First-principles data

- Al(CH3CH(CH2)CH3)3 adsorbed on Al/Ni-terminated NiAl(110) precovered with 3.0 (Cp) per nm², lateral cell area: 1.64 nm²: rev-vdW-DF2 (remark: a rough estimate, and no saddle; the path's top lies elsewhere) ΔE_pen of the molecule through the layer, relative to the free gas-phase molecule 0.69 eV